DFT results

1. hybrid organosilica glass (SiCOH) with CH2 substituted for one in four bridging oxygens (simulation cell Si32C16O48H32), reaction Si-O + HF → Si-F + H-O of one molecule with one Si-O bond, at one 1.63 Å bond picked as typical, with the attacked Si bonded to 4 O, and the leaving O to 2 Si at an angle of 144° to the bond: r²SCAN on r²SCAN+rVV10 geometries (remark: the same calculation in r2SCAN+rVV10 missed its lab check on reaction energies; the glass is a bond-switching model) reaction energy relative to the gas-phase molecule and the pristine glass (negative = exothermic) 0.65 eV
2. reaction of HBr with InCl2(AsH2)(H2O) in water to give AsH3 and InBrCl2(H2O), undissociated molecules at 1 mol/L in pure water, no explicit solvent: r²SCAN-D4/SMD//B3LYP-D4 (remark: checked against only a few measurements) ΔG_rxn at 25 °C -42.3 kJ/mol
3. Mo substituting for Al at the (101)[010] symmetric tilt grain boundary in θ-CuAl2, substituting on the most compressed Al site, one solute atom per 0.92 nm²: r²SCAN (remark: not checked against measurements; a lower structure of the clean boundary exists) E_seg relative to a substitutional site in bulk CuAl2 (negative if bound) 0.39 eV
4. H/TiN(111) (Ti-terminated, clean), single adatom: transition-state theory on rev-vdW-DF2 (remark: the same calculation in r2SCAN+rVV10 missed its lab check on barriers; the program warned about an electronic state) per-path rate constant for hopping in the lowest-barrier direction at 25 °C 6.8e+06 s⁻¹, per-path rate constant for hopping in the lowest-barrier direction at 100 °C 1.3e+08 s⁻¹, per-path rate constant for hopping in the lowest-barrier direction at 250 °C 3.9e+09 s⁻¹, per-path rate constant for hopping in the lowest-barrier direction at 400 °C 2.7e+10 s⁻¹
5. bare W(110), tetrakis(ethylmethylamido)hafnium adsorbed on a full inhibitor layer of butylphosphonic acid (bound by BuPO3H2 → PC4H10O3* + ½ H2; 5.4 per nm²), less one molecule per cell,, 1.48 nm² cell: transition-state theory on optB88-vdW//r²SCAN+rVV10 (remark: not checked against measurements; the reference layer relaxed to a lower form; with estimated vibrations) log10 of the molecular desorption rate constant in s⁻¹ at 150 °C 10.2, log10 of the molecular desorption rate constant in s⁻¹ at 250 °C 12.2
6. amorphous Al2O3 film surface with an areal OH density of 7.2/nm², reaction [C2H3O2]* + Ru(EtCp)2 → EtCp* + [C2H3O2]Ru(EtCp)* (Ru(EtCp)2 = bis(ethylcyclopentadienyl)ruthenium) at a full inhibitor layer of acetic acid (bound by AcOH + OH* → C2H3O2* + H2O; 5.4 per nm²), 1.11 nm² cell: optB88-vdW//r²SCAN+rVV10 (remark: not checked against measurements; from a constrained structure, not a true saddle; one patch of a glass that a learned potential made; the reference layer relaxed to a lower form; the slab has a lower form) saddle-point energy relative to the isolated reactants 4.08 eV
7. diamond-cubic Ge (space group Fd-3m), P in an interstitial position (P_i): HSE06 (remark: an unsure finite-size correction; a lower state may be missing; spin-orbit coupling matters here, and is left out; a charge may not be stable; this method missed its lab check) transition level ε(0/1+) measured from the VBM 0.43 eV, transition level ε(0/1+) measured down from the CBM 0.33 eV, transition level ε(1−/0) measured from the VBM 0.58 eV, transition level ε(1−/0) measured down from the CBM 0.17 eV
8. Y-doped m-ZrO2 (P21/c), 6.25 cat% Y, with 1.56% compensating O vacancies, clamped to the polar phase's (111) plane at +1% biaxial strain, in its own lowest orientation, one quasi-random Zr30Y2O63 cell: r²SCAN (remark: not checked against measurements) total energy difference with respect to the Pca2_1 ferroelectric film 32.9 meV per formula unit
9. amorphous-phase TiO2, one Ar atom, at one cell's bottleneck, in a ring of 5 Ti and 5 O atoms, centred 1.46 Å from the nearest atom of the undisturbed glass, closest contact Ar to O 2.40 Å: r²SCAN+rVV10 (remark: a learned potential made the glass; bonds of the glass change; a lower path may be missing) distance covered in the barrier-crossing hop 3.8 Å, net displacement of the most displaced host atom in the barrier-crossing event 2.0 Å, ETS − E(shallower site) for that single hop at coarser settings 1.80 eV, migration energy Em for that individual jump from its deeper side, computed with coarser settings 2.62 eV
10. a-GaZnO (Ga:Zn = 2:1), O atom (bonded to 2 Ga and 1 Zn; 3.22 Å from the defect) at an O vacancy holding two H (charge +2; as one H on metal and a hydroxyl; the missing O was bonded to 3 Ga; nearest metals Ga at 1.6 Å, Ga at 2.0 Å, Ga at 2.3 Å, Zn at 3.1 Å and Ga at 3.2 Å): r²SCAN (remark: not checked against measurements; a learned potential made the glass; without the cell's charged background, about 0.2 eV higher per unit of positive charge; with the core hole its sign may differ) initial-state O 1s binding energy relative to the average for oxygen in the defect-free film 0.54 eV, initial-state contribution to the O 1s binding energy shift, referenced to the same atom with no defect present 0.38 eV
11. dissociative electron attachment to gas-phase ZrCl4(C2H4) producing ZrCl4⁻ and C2H4: PBE0-D3(BJ)//ωB97X-D3(BJ) (remark: not checked against measurements) thermodynamic threshold energy at 0 K -1.36 eV
12. reaction [Cu(H2O)6]²⁺ + SO3²⁻ ⇌ [Cu(SO3)(H2O)3] + 3 H2O in aqueous solution, ligand, in any protonation state: sulfite: LC-ωPBE-D3(BJ)/SMD//B3LYP-D4 with no outer waters (remark: the same calculation in ωB97M-V/SMD missed its lab check; the method's mean absolute error on like measurements is 8.8 log units) log₁₀ K_bind (25 °C) 22.9
13. AlN(10-10), with one NH2 on each top Al and one H on each top N, band of the antisymmetric C-H stretch of CH3 bonded to C (6 modes per cell) at the reacting site after the step N-H* + Hf(NEtMe)4 → N-Hf(NEtMe)3* + HNEtMe, 0.9 nm² cell: r²SCAN+rVV10 (remark: noisy force constants; the product may have lower forms) harmonic band position averaged over modes with intensities as weights 3091 cm⁻¹, Morse-corrected vibrational frequency 2963 cm⁻¹, harmonic frequency with H replaced by D 2288 cm⁻¹
14. pair of neutral La and Bi atoms in vacuum, lowest electronic state found, spin-unrestricted: scalar-relativistic PBE0 (remark: unlike r2SCAN's) number of spin-up minus spin-down electrons with the atoms 0.7 Å apart 4
15. amorphous In-Ga-Zn oxide (In:Ga:Zn = 5:1:6), In atom (neighbours O at 2.13, 2.15, 2.15, 2.20, 2.22 and 2.42 Å; nearest metal Zn at 3.02 Å; 4.27 Å from the defect) at an O vacancy (charge +1; the missing O was bonded to 1 In, 1 Ga and 2 Zn; nearest metals Zn at 1.8 Å, Zn at 1.8 Å, In at 2.6 Å, Ga at 2.9 Å and Zn at 3.5 Å): r²SCAN (remark: a learned potential made the glass; it may ionize in a larger cell; this form is never the stable one in HSE06) spin-up minus spin-down s-electron count in the atomic PAW sphere 0.003 electrons, p-electron spin moment of the atom within its PAW sphere 0.000 electrons, d-projected spin population within the atomic PAW sphere 0.000 electrons
16. a-InGaO (In:Ga = 1:1), O atom (bonded to 3 In and 1 Ga at 1.84 to 2.37 Å), defect-free, quenched sample 4: HSE06 on r²SCAN geometries (remark: such values missed their lab check; a learned potential made the glass) ¹⁷O quadrupole coupling C_Q (eQV_zz/h) -2.61 MHz
17. w-CoO(0001) with a bridging OH density of 5.7 × 10¹⁴ cm⁻² (Co native oxide model), reaction HfCl4 → HfCl3* + Cl* at a full inhibitor layer of acetic acid (bound by AcOH + OH* → C2H3O2* + H2O; 5.7 per nm²), less one molecule per cell,, 1.40 nm² cell: rev-vdW-DF2//r²SCAN+rVV10 (remark: not checked against measurements; from a constrained structure, not a true saddle; this method nearly closes the oxide's gap) saddle-point energy relative to the isolated reactants -1.32 eV, surface reaction barrier starting from the adsorbed state 0.45 eV, TS energy on the inhibited surface relative to that on the uninhibited surface, each at its best site 1.03 eV
18. organosilicate glass (SiCOH) with two methyl groups to three Si (modelled as Si27C18O45H54), reaction Si-O + H2 → Si-H + H-O of one molecule with one Si-O bond, at one 1.63 Å bond picked for a low product, with the attacked Si bonded to 3 O and 1 C, and the leaving O to 2 Si at an angle of 140° to the bond: r²SCAN+rVV10 (remark: barely checked against measurements; the glass is a bond-switching model; probably about 0.2 eV too low, to judge by coupled cluster on molecules) E(TS) − E(free molecule) − E(empty glass) 2.47 eV, transition-state energy above the molecule's lowest state beside the bond 2.56 eV
19. tetragonal (P42/nmc) phase of Hf0.5Zr0.5O2 doped with La on 12.5% of cation sites, with 3.12% of the O sites vacant for charge compensation, clamped to the polar phase's (001) plane at +2% biaxial strain, in its own lowest orientation, one quasi-random Hf14Zr14La4O62 cell: r²SCAN (remark: not checked against measurements; the tetragonal cell is distorted, and is tetragonal only on average) calculated band-gap energy (counting any defect levels) 4.12 eV
20. low-density non-crystalline InGaZnO4 (mass density 5.24 g/cm³), O atom (neighbours Zn at 1.95 Å (which has 4 O), Ga at 1.96 Å (4 O), In at 2.11 Å (5 O), In at 2.26 Å (6 O); 2.46 Å from the defect) at interstitial H (charge -1; as H on metal; nearest metals Ga at 1.6 Å, Ga at 1.8 Å, Ga at 2.6 Å, Zn at 2.7 Å and Zn at 3.4 Å): LAK ΔSCF on r²SCAN geometries (remark: not checked against measurements; a learned potential made the glass; usually not the lowest form at this charge; without the cell's charged background, about 0.2 eV higher per unit of positive charge) XPS chemical shift ΔEb of the O 1s level relative to its mean in the defect-free film -0.38 eV
21. NH2 adsorbed on Si-terminated Mo3Si(110): optB88-vdW//rev-vdW-DF2 (remark: the same calculation in rev-vdW-DF2 missed its lab check) reaction energy of formation from gaseous NH3 and gaseous H2 -0.88 eV
22. Mo2N (space group I41/amd), freestanding nanowire (growth direction [110], diameter 0.55 nm), 12 atoms per repeat, as Mo8N4: RPBE on rescaled r²SCAN geometries (remark: this method missed its lab check on elements' work functions; partly reconstructed from the ideal cut; counted from a Fermi level inside its gap) electron work function 3.79 eV
23. reaction of H2O2 with SiH(SiH3)(OSiH3)2 in water to give H2O and Si(OH)(SiH3)(OSiH3)2, undissociated molecules at 1 mol/L in pure water, no explicit solvent: ωB97M-V/SMD//B3LYP-D4 (remark: checked against only a few measurements) ΔG_rxn at 25 °C -449.2 kJ/mol, electronic energy of reaction -468.3 kJ/mol
24. F-decorated O vacancy near the interface of amorphous HfO2 on amorphous InGa3Zn2O8, 6.3 Å into the amorphous InGa3Zn2O8 from interface 1: r²SCAN (remark: one site in one model; a nearby site is lower; a lower state of another sort isn't counted; a lower structure may be missing; includes a wider rearrangement of the stack; not checked against measurements) energy to release F to an interstitial site 5.4 Å into amorphous InGa3Zn2O8, Fermi level at the VBM of amorphous InGa3Zn2O8 1.62 eV, binding energy relative to interstitial F 5.4 Å into amorphous InGa3Zn2O8, bound positive, midgap Fermi level of amorphous InGa3Zn2O8 3.06 eV